Computed values

formula  symmetry  functional  result
C11H9N5S  P-1  r2SCAN+rVV10  mean Bader charge (C) 0.30 e; mean Bader charge (H) 0.14 e; mean Bader charge (N) -0.92 e; mean Bader charge (S) 0.03 e
Au3Ba2Ge4Zn  P-4m2  DFT (r2SCAN)  mean Bader charge (Ba) 1.30 e; mean Bader charge (Au) -0.85 e; mean Bader charge (Zn) 0.19 e; mean Bader charge (Ge) -0.06 e